HfSiO4 [I41/amd], Ni on Hf's site, charge -2, spin 1, about C2v symmetry, nucleus: Hf with 8 O at 2.06 to 2.31 Å, 3.43 Å from the atom with the most spin, mean of 2 alike by r2SCAN on HSE06 geometries -> net spin within the atom's Voronoi cell 0.001 electrons
diamond-cubic Ge [Fd-3m], interstitial Ti, at the measured lattice, charge +2, spin 1, about C3v symmetry, nucleus: Ti with 10 Ge at 2.57 to 2.93 Å, part of the defect and with the most spin by r2SCAN on HSE06 geometries (remark: a mean over unlike nuclei or directions) -> net spin within the atom's Voronoi cell 1.438 electrons
3C-SiC [#216], Mn_{Si}, 3C polytype, charge -1, spin 2, about Cs symmetry, nucleus: Si with 4 C at 1.83 to 1.89 Å, 3.11 Å from the atom with the most spin by PBEsol on HSE06 geometries -> net spin within the atom's Voronoi cell 0.031 electrons
monoclinic HfO2 [#14], Sn_{Hf}-Sn_{Hf} associate, charge -1, spin 1/2, about C1 symmetry, nucleus: Sn with 6 O at 2.06 to 2.43 Å, part of the defect and with the most spin by r2SCAN on HSE06 geometries (remark: this charge is never the stable one) -> net spin within the atom's Voronoi cell 0.388 electrons
HfZrO4 [Pc], F on O's site next to W on Hf's site, polar orthorhombic phase, Hf and Zr in alternate (001) planes, charge 0, spin 3/2, on the O site with 2 Hf and 1 Zr at a mean 2.11 Å, about C1 symmetry, nucleus: Zr with 7 O at 2.04 to 2.25 Å, 3.35 Å from the atom with the most spin by r2SCAN on HSE06 geometries -> net spin within the atom's Voronoi cell 0.012 electrons
zinc blende GaP [#216], Hf_{Ga}, charge 0, spin 1/2, about D2 symmetry, nucleus: Ga with 4 P at 2.35 to 2.36 Å, 3.9 Å from the atom with the most spin, mean of 4 alike, the lower in isotropic coupling's size of 2 such by DD-PBE0 on HSE06 geometries -> net spin within the atom's Voronoi cell 0.004 electrons
cubic Y2O3 [Ia-3], Hf on Y's site next to a vacancy of Y, charge -1, spin 1/2, on the Y site with 6 O at a mean 2.28 Å and the Y site with 6 O at a mean 2.28 Å, about C1 symmetry, nucleus: Y with 6 O at 2.21 to 2.37 Å, 2.28 Å from the atom with the most spin by DD-PBE0 on HSE06 geometries (remark: this charge is never the stable one) -> net spin within the atom's Voronoi cell -0.009 electrons
wurtzite GaN, P_{N}-Fe_{Ga} associate, charge -1, spin 2, about Cs symmetry, nucleus: Fe with 3 N at 1.99 to 2.07 Å and 1 P at 2.25 Å, part of the defect and with the most spin by r2SCAN on HSE06 geometries -> net spin within the atom's Voronoi cell 3.417 electrons